1. Mn8CN in Fm-3m, No. 225: SevenNet-l3i5 (machine-learned potential) (remark: without LO-TO splitting) top zone-centre optical mode 798 cm⁻¹
2. NbAgAu in P6_3/mmc, No. 194: rVV10 DOS near EF (about ±0.2 eV) 0.342 states/eV per atom
3. CaMgIn in P4/nmm, No. 129, at 2 GPa: HSE06 (remark: without LO-TO splitting) top zone-centre optical mode 247 cm⁻¹
4. Cd2MnI5Cl in Cm, No. 8: rVV10 mean atomic volume 34 Å³ per atom
5. GaBAs2 in P-4m2, No. 115, at 6 GPa: r2SCAN a 3.592 Å, unit-cell parameter c 5.277 Å, crystal density 5.619 g/cm3, ⟨dNN⟩ 2.177 Å, shortest center-to-vertex distance in the B coordination polyhedron 2.119 Å, first-shell B bond distance (max.) 2.119 Å
6. PtSi2 in Fm-3m: PET-OMAD-S (machine-learned potential) mean atomic volume 16 Å³ per atom
7. fluorite-type strontium chloride in Fm-3m, No. 225, -0.8% uniaxial strain along [110]: r2SCAN+D3(BJ) theoretical direct band gap 5.979 eV [experiment: unstrained SrCl2 (Fm-3m): band gap 7.5 eV]
8. La2GaSi in Pmc2_1, No. 26: HSE06 mean atomic volume 27 Å³ per atom